crystal, symmetry, system, functional, remark, result
monoclinic HfO2, -, Ti-on-Hf substitution complexed with the O self-interstitial, hybrid DFT (HSE06), -, binding energy (positive if they attract) (Fermi level at the host's own trapped hole's level) 0.25 eV; binding energy (positive if they attract) (Fermi level at mid-gap) 0.28 eV; binding energy (positive if they attract) (Fermi level at the conduction band's bottom) -0.30 eV; binding energy (positive if they attract) (between neutral defects) 0.05 eV
KErW2O8, C2/c, "(110) surface, ending in O over 2 O, from the bulk band edges", DFT (r2SCAN), 4f levels left out, electron affinity 3.25 eV
SrAgSF, P4/nmm, Li on Sr's site, DD-RSH-CAM, "The perfect crystal gains by a distortion that a defect or a carrier set off in another calculation, so it is probably unstable at 0 K, and these numbers are for the undistorted form", transition level above valence band (0/-1) 0.05 eV; transition level below conduction band (0/-1) 3.07 eV
Mg2ZnP2, P3m1, "Zn-on-Mg antisite defect, site 1a at 0 0 0, in the growth that favours it most", r²SCAN with HSE06 band edges, -, formation energy with Fermi level in mid gap -0.01 eV